DFT results

formula, symmetry, case, theory, remark, surface energy [J/m2]
Al5NiFe4(110) surface, P4/mmm, 8.1 Å thick film, BEEF-vdW, doubtful: it includes the strain energy of another functional's geometry, 1.98